DFT results

Crystal	Space group	Case	Functional	Remark	Change in the rigid work of separation per Zr atom (from the pure crystal's) [eV]	Peak traction (in rigid separation, estimated at r2SCAN's peak opening) [GPa]	Relative change in the peak traction (from the pure crystal's, estimated at r2SCAN's peak opening) [%]
cubic Ir	Fm-3m, No. 225	brittle cleavage along a (111) sheet of Zr solutes occupying Ir lattice sites, 3.91 Zr atoms/nm² (1 per 4 primitive surface cells), charge-neutral supercell, cleaved between atomic layers 2.22 Å apart	PBEsol on rescaled r2SCAN geometries	not checked against measurements	-0.04	41.9	-6.3